Compound & Symmetry & Case & Theory & Result \\
\hline
Sn$_{2}$STe & P4/mmm & - & PBE+U & mean atomic volume 29.2 A^3/atom \\
Al$_{2}$AsSb & R3m & -2% uniaxial strain along [11-20] & PET-MAD-S 1.6 (machine-learned potential) & E(ε) − E(0) 2.820 meV/atom; σ (uniaxial, tension positive) -1.701 GPa \\